Formula; Symmetry; System; Method; Result; experiment
Mg2GeBr6; -; 2D sheet, on the lattice of Mg2SnBr6; HSE06@PBE; theoretical minimum vertical band gap 4.261 eV; -
trigonal NaCoVF6 (sodium cobalt vanadium fluoride); #150; -; PBE+U; highest spin moment of any atom 2.810 μ_B; -
zincblende gallium monoarsenide; -; -; LDA; B0 73 GPa; bulk modulus = 75 GPa (cubic)
tetragonal TaWC2 (tantalum tungsten carbide); #123; -0.75% biaxial strain in the (001) plane; RPBE; "density of states within about 0.2 eV of the Fermi energy 0.391 states/eV per atom; mean Fermi velocity ⟨vF⟩ 8.496 10⁵ m/s"; -
tetragonal GeSb2Te4 (GST-124); #119; at 1 GPa; HSE06; theoretical bandgap energy 0.00 eV; -
2H-NbS2; P63/mmc; -; r²SCAN+D3(BJ); B0 54 GPa; NbS2 (phase not stated): bulk modulus = 57 GPa
ScTaO4; I41/a; +3.38% shear strain between [110] and [001]; MACE-MPA-0 (machine-learned potential); "strain energy -2.049 meV per atom; τ -1.629 GPa"; -
Ba3ZrTi2O9; Pmm2; -1% uniaxial strain along [001]; r2SCAN; "strain energy 0.824 meV per atom; uniaxial stress σ (positive in tension) -1.683 GPa"; -
Sn5Ge3; P-43m; -1.2% biaxial strain in the (001) plane; PBEsol; "density 5.664 g/cc; average nearest-neighbor distance ⟨dNN⟩ 2.670 Å; min. Sn–1NN distance 2.656 Å; maximum first-shell bond length around tin 2.768 Å; strain perpendicular to the (001) plane 1.154 %"; -
monoclinic SnSi4Ge5; #8; -; r2SCAN; "min. Si–1NN distance 2.384 Å; maximum first-shell bond length around silicon 2.425 Å"; -
rhombohedral Ag2I3 (silver iodide); #167; at 1.5 GPa; r2SCAN; cell volume per atom 31.0 A^3/atom; -
InBP2; R3m; -; PBE+D3; electronic density of states at the Fermi level N(EF) 0.046 states/eV per atom; -